At the HSE06+D3 level, CClN (space group I4mm) (at 4 GPa) shows a lowest ω_opt(Γ) (< 0 if imaginary) of 184.5 cm-1.